{"compound": "MgP2SnS6", "system": "sheet", "method": "HSEsol", "computed energy band gap [eV]": 2.6}
{"compound": "Ge₇C", "space_group": "#31", "method": "r²SCAN", "mean atomic volume [Å³ per atom]": 20}